DFT results

- trigonal CaCo₂F₆ (No. 162): r2SCAN+U and HSE06 electronic contribution to the dielectric constant 2.19, ε0 − ε∞ 3.96, n 1.48, birefringence 0.044, electronic zero-frequency reflectivity R(0) 0.038, electronic polarisability 8.01 Å³ per formula unit
- monoclinic Ag₂HgSnTe₂S₂ (No. 5): r2SCAN + SOC (remark: The undoped crystal's own electrons and holes change the coefficient by 10 μV/K or more up to 10¹⁸ per cm³ at 300 K, up to 10¹⁹ at 600 K and up to 10²⁰ at 900 K, and the second set's often at heavier doping and lower temperature too. Those values, of which some even have their sign reversed, hang on the gap, and on giving electrons and holes the same relaxation time. r2SCAN usually makes a gap too narrow. HSE06 gives these bands a gap of 0.58 eV) undoped thermopower S at room temperature with relaxation time inversely proportional to the DOS -302 μV/K, undoped thermopower S at 600 K with relaxation time inversely proportional to the DOS -147 μV/K, undoped thermopower S at 900 K with relaxation time inversely proportional to the DOS -98 μV/K